Calculated properties

1. tetragonal Ba2SrTi2O7 [P4/nmm, tetragonal]: DFT (r2SCAN) density 5.72 g/cm³, energy above competing phases 7 meV/atom, cohesive energy 6.28 eV/atom
2. hexagonal HoAl3 [P6_3/mmc, hexagonal], (0001) surface plane: DFT (r2SCAN) surface energy 1.43 J/m²
3. triclinic Na17Li3H2(CH3)2(CN2)8 [P1, triclinic]: hybrid DFT (HSE06) computed least direct gap 4.96 eV
4. tetragonal Pt7Al [P4/mbm, tetragonal], (1 0 2) surface plane: DFT (r2SCAN) work function 5.49 eV
5. monoclinic Ir3Pd13Sb16 [P2/m, monoclinic]: DFT (r2SCAN) formation energy -0.39 eV per atom
6. monoclinic AuTaNb2O8 [C2/c, monoclinic]: DFT (r2SCAN) density 6.92 g/cm³, energy above competing phases 111 meV/atom, cohesive energy 6.40 eV/atom
7. monoclinic Li8Sr3Ca3CuP3N12 [P2_1, monoclinic]: an estimate of Ce³⁺'s light (r2SCAN+U ΔSCF and a learned potential's force constants) estimated Stokes shift of Ce³⁺ 0.38 eV, estimated width of each of Ce³⁺'s two emission bands at 300 K 257 meV
8. orthorhombic BaCa2Ru2O7 [Cmc2_1, orthorhombic], (1 0 0) surface plane: r2SCAN+rVV10 surface energy 1.11 J/m²